Within DFT-PBEsol, Ta₂NbMo₃ (R3̄m, No. 166) is found to have a density of states within about 0.2 eV of the Fermi energy of 0.746 states/eV per atom, an arithmetic mean of the Voigt and Reuss shear moduli of 70.36 GPa, a Young's modulus E in the Hill approximation of 191.9 GPa, a second-order elastic constant C11 of 339.4 GPa, a second-order elastic constant C12 of 200.5 GPa and a second-order elastic constant C13 of 175.8 GPa.